Q: What does r2SCAN+rVV10 give for Li₂CaTa₂O₇ (space group I4/mmm)?
A: The density is 6.34 g/cm³, the energy above competing phases is 33 meV/atom and the cohesive energy is 6.56 eV/atom.